Computed values

- Cs₂CdPbF₆ in Fm3̄m, cubic, m/n superlattice, m = 1, n = 1: LDA hole mass (harmonic mean over directions) 0.757 m_e
- CdZnSeS in Pmm2, 1 + 1 superlattice: r2SCAN hole mass (harmonic mean over directions) 0.314 m_e
- Ag₂TaNbO₆ in R3̄, rhombohedral, m/n superlattice, m = 1, n = 1: r2SCAN hole mass (harmonic mean over directions) 1.762 m_e
- Y₂TaNbO₈ in P2, monoclinic, m/n superlattice, m = 1, n = 1: PBEsol hole mass (harmonic mean over directions) 1.764 m_e